Crystal & System & Method & Remark & Result \\
\hline
surface reaction Si2Cl6* → SiCl2SiCl3* + Cl* over IrSi(011), Si-terminated, axes b < a < c, with a preadsorbed Si density of 7.6 per nm² & 1.57 nm² cell & harmonic transition-state theory on rev-vdW-DF2 & this method missed its lab check on clean surfaces' barriers; may be too fast, as any rise to the separated fragments isn't counted & log10 kf(200 °C) in s⁻¹ 10.4; log10 kf(300 °C) in s⁻¹ 10.7; log10 kf(400 °C) in s⁻¹ 10.9; log₁₀ of the surface reaction probability per collision from the gas phase at 300 °C -1.7 \\
amorphous Ga-Zn-O with Ga:Zn = 5:1 & O atom (bonded to 3 Ga; 2.43 Å from the defect) at an O vacancy holding one H (charge +1; as H on metal; the missing O was bonded to 3 Ga; nearest metals Ga at 1.8 Å, Ga at 1.8 Å, Ga at 2.0 Å, Zn at 2.9 Å and Ga at 3.0 Å) & r2SCAN & not checked against measurements; a learned potential made the glass; without the cell's charged background, about 0.2 eV higher per unit of positive charge; with the core hole its sign may differ & initial-state ΔBE(O 1s) vs. the O mean in the defect-free film -0.32 eV; change in the atom's initial-state O 1s binding energy on introducing the defect 0.17 eV \\